DFT results

Compound & Space group & Case & Functional & Result \\
\hline
orthorhombic NbW2RuO8 & Cmmm & +1.5% strain applied along the [001] axis & DFT (PBEsol) & volume 11.1 Å³/atom \\
Ga6NP5 & C222 & +1.2% biaxial strain in the (001) plane & HSE06@PBE & theoretical band gap 1.43 eV \\